formula & system & theory & remark & work function with the adsorbate present [eV] \\
\hline
clean Ru(0001) surface & intact adsorbed SiMe3F, at a coverage of 0.99/nm² & r2SCAN on r2SCAN+rVV10 geometries & at best metastable, as a reacted form is lower & 4.04 \\
Ir(111), with a quarter layer of O in fcc hollows (2×2) & intact adsorbed O3, coverage 0.98 per nm² & r2SCAN on r2SCAN+rVV10 geometries & at best metastable, as a reacted form is lower & 5.93 \\
bare Cu(111) & reacted NF3 (split into FN (on Cu) and 2 × F (on Cu)), coverage 1.14 per nm² & r2SCAN on r2SCAN+rVV10 geometries & other products may be lower & 5.60 \\
clean Mo(110) surface & intact adsorbed N2O, at a coverage of 0.89/nm² & r2SCAN on r2SCAN+rVV10 geometries & at best metastable, as a reacted form is lower & 4.82 \\